Computed values

| compound | symmetry | case | functional | remark | result |
|---|---|---|---|---|---|
| a-HfO₂ with a surface OH coverage of 6.7 per nm² | - | reaction O-H* + Hf(OtBu)4 → O-Hf(OtBu)3* + tBuOH (Hf(OtBu)4 = tetrakis(tert-butoxo)hafnium) at a full inhibitor layer of aniline (bound by aniline + OH* → C6H6N* + H2O; 4.2 per nm²), 1.19 nm² cell, gas at 10 Pa | transition-state theory on optB88-vdW//r2SCAN+rVV10 | not checked against measurements; a surface atom is drawn up, over an unknown barrier; an unconfirmed saddle; crowded by its periodic images; one patch of a glass that a learned potential made; the separated products may be too high; with estimated vibrations | log10 of net reaction events per site per second at 150 °C, disregarding competing reactions -18.3; log10 of net reaction events per site per second at 250 °C, disregarding competing reactions -16.3; log10 of net reaction events per site per second at 350 °C, disregarding competing reactions -15.0 |
| bilayer of α-In2Se3 (fourfold side down) in AbBcA BcCaB stacking | - | sites lettered from the bottom, anions in capitals | r2SCAN+rVV10 | not checked against measurements; rough, as the gap is nearly or fully closed; a layer's own planes slip at some shifts, so it may keep its form only by symmetry | theoretical band gap Eg 0.1 eV |
| elementary step Al(CH₃)Br* + * → AlBr* + CH₃* on Mo(321) | - | - | harmonic transition-state theory on rev-vdW-DF2 | this method missed its lab check on barriers; further bonds break past the saddle | 200 °C forward rate constant, log10(k/s⁻¹) 12.2; 300 °C forward rate constant, log10(k/s⁻¹) 12.3; 400 °C forward rate constant, log10(k/s⁻¹) 12.4; common logarithm of the rate constant of the back reaction in s⁻¹ per site, at 300 °C and unit coverages 4.3 |
| Cu atom inserted into amorphous AlN | - | charge -1, Fermi level at mid-gap, mean over cells' lowest sites | HSE06 on r2SCAN geometries | not checked against measurements; a learned potential made the glass | E_sol vs. isolated Cu atom -0.70 eV |
| gas-phase dissociative ionization e⁻ + InMe2(SiCl3) → InMe(SiCl3)⁺ + CH3 + 2 e⁻ | - | - | r2SCAN-D4//ωB97X-D3(BJ) | not checked against measurements | minimum energy thermochemically required for the reaction at 0 K 8.77 eV |
| the second transition state in the aqueous oxidation of the Si-H bond of Si(SiH3)2F-H (a cluster model of silicon) by HO2⁻ | - | 3 further explicit waters, etchant at 1 mol/L, multistep oxidation; at this point: H-O forms, Si-H breaks, O-O breaks and H transfer | ωB97M-V/SMD//B3LYP-D4 | probably too high, as this functional overestimates saddles with a long O-O bond | Wiberg bond index of the Si–H bond to the leaving group 0.51; IAO charge on the central Si atom 0.91 e; intrinsic atomic orbital (IAO) charge of the departing hydrogen -0.13 e |
| reaction Cu(O₂CH)₂(g) + e⁻ → Cu(O₂CH)(g) + O₂CH⁻(g) | - | - | B2GP-PLYP-D3(BJ)//ωB97X-D3(BJ) | not checked against measurements | minimum energy thermochemically required for the reaction at 0 K -0.49 eV |
| the gas-phase dissociative electron attachment e⁻ + TeCl(NH2) → Te(NH2) + Cl⁻ | - | - | B2GP-PLYP-D3(BJ)//ωB97X-D3(BJ) | not checked against measurements | minimum energy thermochemically required for the reaction at 0 K -0.81 eV |
| Ta in place of one Ru atom in the top plane of the stepped Ru(10-15) surface | - | - | rev-vdW-DF2 | - | z(Ta) − z(top atoms of clean surface) 0.04 Å; off-center displacement of Ta 0.10 Å; distance from the tantalum atom to its nearest ruthenium neighbor 2.56 Å; Bader effective charge of Ta 0.98 e; maximum host-atom displacement 0.06 Å |
| ordered Hf₀.₅Zr₀.₅O₂ | Pc | vacancy on the zirconium sublattice (VZr), net spin 0 μB at charge 0 and 1 μB at charge -1 | DD-r2SCAN | the same atoms are lower as another defect; a lower electronic state was found; such values missed their lab check | vertical transition energy for radiative electron capture, initial charge state 0 0.30 eV |
| amorphous indium-zinc oxide (1:1 In:Zn) | - | O atom (bonded to 4 Zn; 2.92 Å from the defect) at interstitial H (charge +1; as a hydroxyl; nearest metals Zn at 2.5 Å, In at 2.6 Å, In at 2.6 Å, Zn at 2.6 Å and Zn at 2.9 Å) | r2SCAN | not checked against measurements; a learned potential made the glass; includes a lasting rearrangement of the glass; without the cell's charged background, about 0.2 eV higher per unit of positive charge; with the core hole its sign may differ | O 1s BE shift (initial state only) vs. mean O BE of the defect-free film 0.38 eV; initial-state ΔBE(O 1s) vs. the same atom without the defect 0.00 eV |
| out-diffusion of hydrogen at the (111) face of copper | - | the most weakly bound atom of an adsorbed layer of 9.9 H atoms/nm² (5 per cell), with the others left on the surface, from its most stable site 2.15 to 4.3 Å deep to that up to 2.15 Å deep | rev-vdW-DF2 | not checked against measurements | energy barrier for the entire pathway, neglecting zero-point vibrational energy 0.30 eV; zero-point energy (ZPE) contribution to the activation barrier 0.06 eV; attempt frequency at 300 °C 6.8e+12 s⁻¹ |
| otherwise Cl-passivated Ge(001)-2×1 surface | - | reaction BH3(g) → BH2* + H* (dissociative adsorption) at the two atoms of one dimer (bare Ge and bare Ge), 2.56 nm² cell | r2SCAN+rVV10 | other bonds change too | r(B-Ge), bond formed, in the product geometry 1.99 Å; r(H-Ge), bond formed, in the product geometry 1.54 Å |
| polycrystalline fcc Ag interconnect with a 1 nm non-conducting liner | - | trench twice as deep as wide, 295 K, diffuse walls, grains as long as the conductor is wide | r2SCAN + a Boltzmann-Landauer line model | not checked against measurements; some of the line model's inputs missed their lab checks; the comparison may favor copper; the grain boundaries' resistance may not be converged; the grain boundaries' resistance may depend on the cell | normalized line resistance vs. a Cu line with a 2 nm liner, 10 nm wide trench 0.680; normalized line resistance vs. a Cu line with a 2 nm liner, 20 nm wide trench 0.929; normalized line resistance vs. a Cu line with a 2 nm liner, 50 nm wide trench 1.04 |
| gas-phase dissociative electron attachment e⁻ + SiMe3(NC4H8) → SiMe3⁻ + NC4H8 | - | ligand: pyrrolidino | r2SCAN-D4//ωB97X-D3(BJ) | not checked against measurements | minimum energy thermochemically required for the reaction at 0 K 2.98 eV |
| Rh(CO)⁺ + H + 2e⁻ channel in electron ionization of gaseous RhH(CO) | - | - | B2GP-PLYP-D3(BJ)//ωB97X-D3(BJ) | not checked against measurements | minimum energy thermochemically required for the reaction at 0 K 10.70 eV |
| gaseous CoClBr2 | - | name: dibromochlorocobalt | ωB97M-V//ωB97X-D3(BJ) | an electronic state is unsure | cation relaxation energy (E_rearranged − E_neutral geometry) -0.94 eV |
| isolated system of one neutral gallium atom and one neutral barium atom | - | lowest electronic state found, spin-unrestricted | scalar-relativistic CCSD(T) | unlike r2SCAN's | 2M_S at R = 0.6 Å 1; 2M_S at R = 0.8 Å 1 |
| Hacac on Rh(111) | - | Hacac: acetylacetone (enol) | r2SCAN+rVV10//rev-vdW-DF2 | the same calculation in rev-vdW-DF2 missed its lab check on binding energies; the slab's lower magnetic state isn't used | harmonic free energy of adsorption at 10 Pa and 200 °C -0.56 eV; harmonic free energy of adsorption at 10 Pa and 300 °C -0.25 eV; harmonic free energy of adsorption at 10 Pa and 400 °C 0.06 eV |
| the gas-phase dissociative electron attachment e⁻ + TiCp(NMe2) → Ti(NMe2) + Cp⁻ | - | - | ωB97M-V//ωB97X-D3(BJ) | not checked against measurements; a ground state's spin is unsure | minimum energy thermochemically required for the reaction at 0 K 2.59 eV |
| the gas-phase reaction SnMe3(NHEt) → SnMe3(NH2) + C2H4 | - | - | ωB97M-V//PBE0-D3(BJ) | not checked against measurements | ΔH(298 K) of reaction 62.5 kJ/mol; free energy change ΔG for the reaction at 298 K, 1 bar 15 kJ/mol; free energy change ΔG for the reaction at 500 K, 1 bar -19 kJ/mol; free energy change ΔG for the reaction at 700 K, 1 bar -53 kJ/mol |
| freestanding ZrO₂ membrane with (100) faces and 6 cation layers, derived from the monoclinic P21/c polymorph | - | with 1 HCl taken up on each face per 28 Å² cell | one-shot HSE06 on r2SCAN+rVV10 orbitals and geometries | not checked against measurements | surface energy per unit area (mean of both faces, relative to the crystal and free HCl at 0 K) 0.6 J/m^2; E_form from bulk monoclinic P21/c and free molecular HCl at 0 K 173.4 meV per cation; average adsorption energy E_ads per HCl molecule, referenced to the clean slab (negative if favourable) -1.771 eV |
| Ti dopant on the Hf site at the 180° (010) domain wall in orthorhombic Pca2_1 HfO₂ | - | with the tetragonal pattern reversed and the polar layers in register, which is locally Pbca, charge 0, defect at (0, 0, 0) of the non-polar parent's cell, one defect per 53 Å² of wall, wall moving with oxygen crossing the cation plane | HSE06 on r2SCAN+rVV10 geometries | not checked against measurements | activation energy of the single wall step that crosses the defect, taken in the easier direction 0.814 eV; energy barrier for the domain wall to step through the defect in the harder direction 0.820 eV; overall energy barrier for the domain wall to pass the defect, easier direction 0.985 eV; overall DW propagation barrier across the defect site (harder direction) 0.986 eV; pristine-wall migration barrier for the same area of wall 0.930 eV |
| amorphous MgAl2O4 | - | reaction Al-O + H2O → Al-OH + H-O of one molecule with one Al-O bond, at one 1.91 Å bond picked as typical, with the attacked Al bonded to 6 O, and the leaving O to 3 Al and 1 Mg at angles of 91°, 95° and 166° to the bond | r2SCAN on r2SCAN+rVV10 geometries | not checked against measurements; a learned potential made the glass; other bonds change too; the search is unsure in glasses with a metal | energy of the pre-reaction complex relative to the gas-phase molecule and the bare glass -0.39 eV |